DFT results

Na₃HoCl₆ (No. 14) / r2SCAN+rVV10 / root-mean-square displacement of Na along one axis at 0 K 0.081 Å / root-mean-square displacement of Ho along one axis at 0 K 0.040 Å / root-mean-square displacement of Cl along one axis at 0 K 0.066 Å
MnTeO₃ (No. 62) / r2SCAN+U / root-mean-square displacement of Mn along one axis at 0 K 0.047 Å / root-mean-square displacement of Te along one axis at 0 K 0.034 Å / root-mean-square displacement of O along one axis at 0 K 0.060 Å
Sr3Ca3TiS8 (R-3m) / r2SCAN+rVV10 / root-mean-square displacement of Sr along one axis at 0 K 0.042 Å / root-mean-square displacement of Ca along one axis at 0 K 0.051 Å / root-mean-square displacement of Ti along one axis at 0 K 0.048 Å / root-mean-square displacement of S along one axis at 0 K 0.052 Å
Cu₂As (No. 129) / r2SCAN meta-GGA / root-mean-square displacement of Cu along one axis at 0 K 0.051 Å / root-mean-square displacement of As along one axis at 0 K 0.043 Å
Cd₄ZnTe₅ (No. 160) / r2SCAN+rVV10 / root-mean-square displacement of Cd along one axis at 0 K 0.049 Å / root-mean-square displacement of Zn along one axis at 0 K 0.053 Å / root-mean-square displacement of Te along one axis at 0 K 0.043 Å
Ge3N4 (I-43d) / r2SCAN meta-GGA / root-mean-square displacement of Ge along one axis at 0 K 0.033 Å / root-mean-square displacement of N along one axis at 0 K 0.050 Å
CsAc3F10 (Fm-3m) / r2SCAN meta-GGA / root-mean-square displacement of Cs along one axis at 0 K 0.052 Å / root-mean-square displacement of Ac along one axis at 0 K 0.031 Å / root-mean-square displacement of F along one axis at 0 K 0.073 Å
MgNi₂P (No. 62) / r2SCAN meta-GGA / root-mean-square displacement of Mg along one axis at 0 K 0.057 Å / root-mean-square displacement of Ni along one axis at 0 K 0.043 Å / root-mean-square displacement of P along one axis at 0 K 0.044 Å
YBO₃ (No. 167) / r2SCAN meta-GGA / root-mean-square displacement of Y along one axis at 0 K 0.037 Å / root-mean-square displacement of B along one axis at 0 K 0.053 Å / root-mean-square displacement of O along one axis at 0 K 0.059 Å
InGaO₂ (No. 166) / r2SCAN meta-GGA / root-mean-square displacement of In along one axis at 0 K 0.037 Å / root-mean-square displacement of Ga along one axis at 0 K 0.036 Å / root-mean-square displacement of O along one axis at 0 K 0.051 Å
rock-salt KBr (Fm-3m) / r2SCAN+rVV10 / root-mean-square displacement of K along one axis at 0 K 0.066 Å / root-mean-square displacement of Br along one axis at 0 K 0.057 Å
BaAlGe (No. 187) / r2SCAN meta-GGA / root-mean-square displacement of Ba along one axis at 0 K 0.040 Å / root-mean-square displacement of Al along one axis at 0 K 0.069 Å / root-mean-square displacement of Ge along one axis at 0 K 0.049 Å